Simulation summary

KHgScCl6 (space group P-31c) was studied in r2SCAN+rVV10, where its main component Vzz of the EFG tensor at K equals -0.26 ×10²¹ V/m², its asymmetry parameter of the electric field gradient at K equals 0.00, its magnitude of CQ(K) equals 0.375 MHz, its highest pure quadrupole resonance frequency of potassium equals 0.187 MHz, its main component Vzz of the EFG tensor at Sc equals -0.32 ×10²¹ V/m² and its asymmetry parameter of the electric field gradient at Sc equals 0.00. trigonal Rb2GeF6 was studied in r2SCAN meta-GGA, where its main component Vzz of the EFG tensor at Rb equals 1.32 ×10²¹ V/m², its asymmetry parameter of the electric field gradient at Rb equals 0.00, its magnitude of CQ(Rb) equals 4.27 MHz, its highest pure quadrupole resonance frequency of rubidium equals 2.13 MHz, its main component Vzz of the EFG tensor at Ge equals 0.91 ×10²¹ V/m² and its asymmetry parameter of the electric field gradient at Ge equals 0.00. ZnAl2Se4 (space group I-42m) was studied in r2SCAN meta-GGA, where its main component Vzz of the EFG tensor at Zn equals -1.19 ×10²¹ V/m², its asymmetry parameter of the electric field gradient at Zn equals 0.00, its magnitude of CQ(Zn) equals 3.51 MHz, its highest pure quadrupole resonance frequency of zinc equals 1.05 MHz, its main component Vzz of the EFG tensor at Al equals 0.21 ×10²¹ V/m² and its asymmetry parameter of the electric field gradient at Al equals 0.00. Within r2SCAN+rVV10, CsTlB2I8 (space group R-3) is found to have a main component Vzz of the EFG tensor at Cs of -1.85 ×10²¹ V/m², an asymmetry parameter of the electric field gradient at Cs of 0.00, a magnitude of CQ(Cs) of 0.153 MHz, a highest pure quadrupole resonance frequency of cesium of 0.033 MHz, a main component Vzz of the EFG tensor at Tl of -1.45 ×10²¹ V/m² and an asymmetry parameter of the electric field gradient at Tl of 0.00. Within r2SCAN+rVV10, Rb2CdNp2Se6 (space group C2/m) is found to have a main component Vzz of the EFG tensor at Rb of -4.86 ×10²¹ V/m², an asymmetry parameter of the electric field gradient at Rb of 0.25, a magnitude of CQ(Rb) of 15.7 MHz, a highest pure quadrupole resonance frequency of rubidium of 7.92 MHz, a main component Vzz of the EFG tensor at Cd of -3.06 ×10²¹ V/m² and an asymmetry parameter of the electric field gradient at Cd of 0.45. Within r2SCAN meta-GGA, Rh5Pt12Ag (space group C2/m) is found to have a main component Vzz of the EFG tensor at Ag of 1.54 ×10²¹ V/m² and an asymmetry parameter of the electric field gradient at Ag of 0.90. Tl2Sr2USe6 (space group C2/m) was studied in r2SCAN+rVV10, where its main component Vzz of the EFG tensor at U equals 2.78 ×10²¹ V/m² and its asymmetry parameter of the electric field gradient at U equals 0.55. C6H6CoNO3P (space group P-1) was studied in r2SCAN+rVV10, where its main component Vzz of the EFG tensor at N equals -6.19 ×10²¹ V/m², its asymmetry parameter of the electric field gradient at N equals 0.06, its magnitude of CQ(N) equals 3.06 MHz, its highest pure quadrupole resonance frequency of nitrogen equals 2.34 MHz, its main component Vzz of the EFG tensor at Co equals -7.23 ×10²¹ V/m² and its asymmetry parameter of the electric field gradient at Co equals 0.32.